First-principles data

Task: estimate the GGA-PBEsol result for marcasite-type OsAs2.
Answer: mean width of the phonons, as a share of their frequency, at 300 K by the Boltzmann equation in PBEsol 0.4 %, lattice thermal conductivity in PBEsol at 300 K in the worst direction 29.80 W/(m K), ratio of the lattice thermal conductivity in PBEsol at 300 K in the best direction to that in the worst 1.1, lattice thermal conductivity in its best direction at 300 K by the Boltzmann equation in PBEsol 32.42 W/(m K), free path beyond which half of the heat is carried at 300 K by the Boltzmann equation in PBEsol 81.3 nm and mean lattice thermal conductivity with one isotope of each element at 300 K by the Boltzmann equation in PBEsol 31.73 W/(m K)

Task: estimate the Boltzmann equation in PET-OMAD (on a structure that the potential relaxed and DFT didn't) result for YAgS2 [P3m1] (temperature: 300).
Answer: free path beyond which half of the heat is carried at 300 K by the Boltzmann equation in a learned potential 9.5 nm

Q: What does r2SCAN+rVV10 give for NaSbSe2 [R-3m]?
A: The net moment is 0.00 μB/atom.

As measured, Sc2O3 (cubic, Ia-3) has a formation enthalpy of -1908.3 kJ/mol (298 K).
Q: What does r²SCAN give for scandium oxide [R-3c]?
A: The energy of formation is -3.82 eV/atom.

Experimentally, TiAl (γ, P4/mmm) has a density of 3.83 g/cm³.
Q: What does GGA-PBEsol give for γ-titanium aluminide [P4/mmm]?
A: The density is 3.94 g/cm³ and the states at Fermi level is 0.90 per eV per atom.

Task: estimate the r²SCAN result for Hf2PbC [P63/mmc].
Answer: volume 17.9 Å³/atom

Q: What does Boltzmann equation in PET-MAD (on a structure that the potential relaxed and DFT didn't) give for NaLiSe [P4/nmm] (temperature: 300)?
A: The free path beyond which half of the heat is carried at 300 K by the Boltzmann equation in a learned potential is 9.8 nm.

When ZnSe (F-43m) is measured, the static permittivity is 9.2 (300 K).
Q: What does r2SCAN+rVV10 give for zinc-blende ZnSe [F-43m]?
A: The static permittivity is 9.3.